Computed values

[PW91] Zn3SO2(110) surface (space group Cmc21), 15.5 Å film: E_vac − E_CBM = 4.91 eV
[MACE-MPA-0 (machine-learned potential)] Sn2Ge3Si3 (space group Pm), neutral Ge vacancy (next to 2 Ge and 2 Si), 32-atom cell, from the pure elements: defect formation enthalpy ΔHf = 0.83 eV
[GGA-PBEsol] LiNiOS (space group P3m1), (11-20) surface, 7.5 Å film: electron work function = 3.55 eV
[r2SCAN meta-GGA] NbNiO4(001) surface (space group P2/c), 9.9 Å film: mean nearest-neighbour (NN) spacing = 1.859 Å, slab thickness d between the centres of the outermost atoms = 9.523 Å, smallest interatomic separation = 1.823 Å